Fr₂NpCl₆ (#164) was studied in r2SCAN+rVV10, where its mn* parallel to the (001) plane equals 9.1 m_e.